Computed values

Compound & Case & Theory & Remark & Enthalpy relative to the separated reactants at 298 K [kJ mol⁻¹] \\
\hline
precursor complex for gas-phase conversion of Si(CH$_{3}$)$_{3}$(OCH$_{3}$) and HOSiH$_{2}$OSiH$_{2}$OH into Si(CH$_{3}$)$_{3}$(OSiH$_{2}$OSiH$_{2}$OH) and CH$_{3}$OH & singlet; path: proton relay through the neighboring OH; second reactant: a molecular model of a pair of neighbouring silanols; surface modeled: silica & ωB97M-V//ωB97X-D3(BJ) & not checked against measurements & -47.0 \\